Simulation summary

NbVO<sub>4</sub> (110) (I4<sub>1</sub>md), 9.4 Å thick film by PBEsol -> nearest-neighbor distance averaged over all atoms 1.896 Å, film thickness (nucleus to nucleus) 9.080 Å, shortest interatomic distance d<sub>min</sub> 1.821 Å
In<sub>5</sub>AlN<sub>6</sub> (P31m) by PBE -> transverse wave speed c<sub>T</sub> in a polycrystalline solid 3.121 km s⁻¹, θ<sub>D</sub> from elastic constants 420.8 K
Ge4BiSb3Te10 (Pm) by PBE -> cell volume per atom 32.9 Å³ per atom
Al<sub>2</sub>InSrAs (P3m1), lead replacing arsenic (Pb<sub>As</sub>), 1-in-6 replacement by rev-vdW-DF2 -> substitution energy 1.01 eV
PtSnS<sub>2</sub>Se<sub>2</sub> (C2/m), ultrathin sheet, 2 monolayers by PET-OMat-S+D3(BJ) (machine-learned potential) -> cleavage energy E<sub>cl</sub> 0.40 J m-2
rock-salt TiN (001) (Fm-3m), 4.3 Å thick film by PBE+rVV10L (remark: doubtful: it includes the strain energy of another functional's geometry) -> surface energy γ 1.65 J m-2
sodalite-type Al<sub>6</sub>Ca<sub>4</sub>O<sub>13</sub>, nitrogen replacing oxygen (N<sub>O</sub>) (4-fold site), 1-in-26 replacement by PBE (remark: doubtful) -> total spin moment m<sub>s</sub> of the cell 1 Bohr magnetons, highest spin magnetic moment among all atomic sites 0.558 Bohr magnetons
ordered inverse spinel TiZn<sub>2</sub>O<sub>4</sub>, neutral titanium monovacancy (V<sub>Ti</sub>), supercell of 28 atoms by PBEsol+U -> highest spin magnetic moment among all atomic sites 0.690 Bohr magnetons
rock-salt NiH (001), 7.4 Å thick film by PBEsol -> surface energy γ 1.54 J m-2
B<sub>4</sub>Sb<sub>3</sub>P (P-43m) by PBE+D3(BJ) -> cell volume per atom 15.9 Å³ per atom
InAl5As6 (P-3m1), P substituting for As (site 2 of 3), 1 in 18 by PBE -> near-Fermi-level density of states (DOS, window half-width ≈ 0.4 eV) 0.297 states/eV per atom
Sn<sub>2</sub>HfSTe<sub>2</sub>Se<sub>3</sub>, ultrathin sheet by PBEsol (remark: doubtful) -> vacuum work function 5.29 eV